[a mean-field microkinetic model on r2SCAN+rVV10//rev-vdW-DF2 (worse than guessing on published processes)] thermal ALD of Al3Ta on Al-terminated Al3Ta(110) from Ta(CH3O)5, then AlI3, then H2, doses: 10 Pa for 2 s then 100 Pa for 10 s then 100 Pa for 10 s, with 5 s purges (remark: this model missed its lab check; the model has no sink for the precursor's carbon, so any that stays limits growth; saturation is unsure, as dense layers rebuild the surface; no growth of Al3Ta, with solid TaC favoured; that may be false, as this functional puts deposition too far uphill; not yet steady): net Al deposition per ALD cycle at 100 °C = -0.023 atoms/nm², net Ta deposition per ALD cycle at 100 °C = 0.00 atoms/nm², net Al deposition per ALD cycle at 200 °C = -0.056 atoms/nm², net Ta deposition per ALD cycle at 200 °C = 0.035 atoms/nm², net Al deposition per ALD cycle at 300 °C = 0.00 atoms/nm², net Ta deposition per ALD cycle at 300 °C = 0.039 atoms/nm²